Electrons in BiSc3(BO3)4 [R32] was studied in HSE06+SOC, where its thermopower at 900 K for a doping level of 1e+18 cm⁻³ equals -779 uV/K, its thermopower at 900 K for a doping level of 1e+19 cm⁻³ equals -581 uV/K, its thermopower at 900 K for a doping level of 1e+20 cm⁻³ equals -382 uV/K and its thermopower at 900 K for a doping level of 1e+21 cm⁻³ equals -182 uV/K.
Within PBEsol+SOC, TaGa2Al [I-4m2] is found to have a bulk resistivity at room temperature of 31.0 μΩ·cm.
ZnCo2O4 [Fd-3m] was studied in r2SCAN+U, where its electronic part of the relative permittivity (εel) equals 5.90, its vibrational part of the static dielectric constant equals 3.03, its optical refractive index equals 2.43, its optical anisotropy Δn equals 0.000, its electronic zero-frequency reflectivity R(0) equals 0.174 and its electronic polarizability αe equals 9.72 Å³ per formula unit.
Within r²SCAN, ScNiAl2 [Cmcm] is found to have a first moment of the normalized scandium partial phonon density of states of 196 cm-1, a first moment of the normalized nickel partial phonon density of states of 192 cm-1 and a first moment of the normalized aluminum partial phonon density of states of 280 cm-1.
Within r²SCAN, SrLa4Si3O13 [P63] is found to have a vibrational frequency with the highest IR intensity of 917 cm-1, an integrated molar absorption coefficient of the strongest IR band of 4699 km/mol, a combined IR intensity of all vibrational modes of 16636 km/mol and a largest ωLO among the polar modes of 995 cm-1.
Holes in Bi6MoO12 [R-3] was studied in r2SCAN+SOC, where its maximum power factor divided by relaxation time at 300 K equals 9.0 ×10¹⁰ W/(m K² s), its maximum power factor divided by relaxation time at 600 K equals 22 ×10¹⁰ W/(m K² s) and its maximum power factor divided by relaxation time at 900 K equals 28 ×10¹⁰ W/(m K² s).
Within r²SCAN, palmierite-type Sr3V2O8 is found to have a spontaneous polarization Ps of 0.0 μC/cm2.
Within r2SCAN+SOC, holes in Bi4V2O11 [Cm] is found to have a thermopower at 300 K for a doping level of 1e+18 cm⁻³ of 606 uV/K, a thermopower at 300 K for a doping level of 1e+19 cm⁻³ of 409 uV/K, a thermopower at 300 K for a doping level of 1e+20 cm⁻³ of 218 uV/K and a thermopower at 300 K for a doping level of 1e+21 cm⁻³ of 71 uV/K.
AgInSiSe4 [I-4] (at 300 K) was studied in r2SCAN+rVV10, where its median mean free path (MFP) of heat-conducting phonons equals 49 nm, its median phonon group velocity (heat-carrying modes) equals 1.5 km/s and its median phonon lifetime (heat-carrying modes) equals 28 ps.
Free holes in LiAuF6 [R-3] was studied in r2SCAN+SOC (remark: The holes are so heavy that they may hop rather than move in bands, which the calculation assumes), where its thermopower at 300 K for a doping level of 1e+18 cm⁻³ equals 810 uV/K, its thermopower at 300 K for a doping level of 1e+19 cm⁻³ equals 611 uV/K, its thermopower at 300 K for a doping level of 1e+20 cm⁻³ equals 413 uV/K and its thermopower at 300 K for a doping level of 1e+21 cm⁻³ equals 217 uV/K.
Within r2SCAN+rVV10, RbAuBr4 [P21/c] is found to have an rms displacement of Rb along the a axis at 298 K of 0.214 angstrom, an rms vibrational amplitude of Rb in the b direction at 298 K of 0.183 angstrom, a 298 K rms displacement ⟨u_c²⟩^(1/2) of rubidium atoms of 0.188 angstrom, an rms displacement of Au along the a axis at 298 K of 0.156 angstrom, an rms vibrational amplitude of Au in the b direction at 298 K of 0.142 angstrom and a 298 K rms displacement ⟨u_c²⟩^(1/2) of gold atoms of 0.139 angstrom.
Sc2Zr8O19 [P-4m2] was studied in r²SCAN, where its computed minimum vertical gap between the valence and conduction bands equals 3.20 eV.